We ran r²SCAN+rVV10 on Rb3Y2PuTe6 (rubidium yttrium plutonium telluride) (C2/m, monoclinic) and found that its sizes of spin moments (with spin-orbit coupling, Pu) is 4.79 μB.
We ran DFT-r2SCAN on Pd2AgGe4 (palladium silver germanide) (R-3m, rhombohedral) and found that its interband ε2 (0.5 eV) is 91, its interband ε2 (0.75 eV) is 45, its interband ε2 (1 eV) is 43, its interband ε2 (1.25 eV) is 42, its interband ε2 (1.5 eV) is 28 and its interband ε2 (2 eV) is 18.